DFT results

1. CaMgSbI, nanosheet, bilayer, one layer rotated by 180°, I directly above Ca: rVV10 bilayer binding energy 0.235 J/m²
2. HfFeIrAl [F-43m]: hybrid DFT (HSE06) mass per unit volume 13.05 g/cm3, ⟨dNN⟩ 2.656 angstrom, lattice constant a 6.134 angstrom, avg. distance from Al to its 8 NNs 2.656 angstrom
3. AgCuZrS3 [Cmcm]: DFT (r2SCAN) cell volume per atom 19 Å³ per atom
4. HfTiInAl [P4mm]: r²SCAN+SOC density of states N(E) averaged over approximately EF ± 0.4 eV 0.705 states/eV per atom